- LaCo₂B₂ (I4/mmm), at 6 GPa: optB88-vdW DOS near E_F (about ±0.2 eV) 0.423 states/eV per atom
- MgB₂C₂ (Pnnm): DFT (LDA) calculated minimum direct energy gap 1.667 eV
- BiGaO2S (P4mm): SevenNet-l3i5+D3(BJ) (machine-learned potential) heat of formation -1.3 eV per atom
- Ti₄PAsBiSb (P2/m): DFT (r2SCAN) DOS near E_F (about ±0.2 eV) 0.632 states/eV per atom
- CaP (P6̄2m): DFT (LDA) calculated minimum direct energy gap 0.980 eV
- La₂CoNiO₆ (R3̄), +3.6% shear strain between [11-20] and [1-100]: MACE-MPA-0 (machine-learned potential) elastic strain energy 2.494 meV atom⁻¹, shear stress σ_s 1.839 GPa
- LuScTe₂BrCl (Pmm2), -3% biaxial strain in the (001) plane: rVV10 (remark: without LO-TO splitting) highest optical phonon frequency at Γ 272 cm^-1
- Ti₃Si (Pm3̄m): DFT-PBEsol V/N 15 Å³/atom
- TiZrV₂N₄ (P3m1): DFT-PBEsol bulk resistivity at room temperature 52 μΩ·cm
- Ru₂PtCuAl₂ (C2): DFT-PBEsol V/N 14 Å³/atom
- Rh₃Cu₆InSn₂ (C2/m): MACE-MPA-0 (machine-learned potential) bulk modulus B 147 GPa
- Ba₂TlInBr₅Cl (P1), on the lattice of Sr2TlInBr5Cl: hybrid DFT (HSE06) calculated minimum direct energy gap 4.080 eV
- Sr₃SSe₂ (P3̄m1), +0.5% uniaxial strain along [1-100]: hybrid DFT (HSE06) calculated bandgap energy 3.1 eV
- CaRu₂S₄O₂ (C2): DFT-PBEsol V/N 16 Å³/atom
- CsRbAuBr (F4̄3m): DFT-PBEsol electron effective mass m* 0.41 m_e
- BeCd₄SeTe₄ (Imm2): r2SCAN0 calculated bandgap energy 2.6 eV